F8Sb2Zn (space group C2/m) / r2SCAN + spin-orbit coupling / spin splitting ΔEVB: 0.00 meV / spin-splitting parameter α of the valence band: 0.00 eV Å / spin-orbit-induced spin splitting in the conduction band: 0.00 meV / linear spin-splitting coefficient of the conduction band: 0.00 eV Å
CaReO4Cl·2H2O (space group Cmcm) / r2SCAN + spin-orbit coupling / spin splitting ΔEVB: 0.00 meV / spin-splitting parameter α of the valence band: 0.00 eV Å / spin-orbit-induced spin splitting in the conduction band: 0.00 meV / linear spin-splitting coefficient of the conduction band: 0.00 eV Å